Formula & Space group & System & Method & Remark & Conduction-band effective mass [m_0] \\
\hline
BaSr3Si4N8 & Cm & -1.5% biaxial strain in the (001) plane & PBEsol & doubtful & 0.43 \\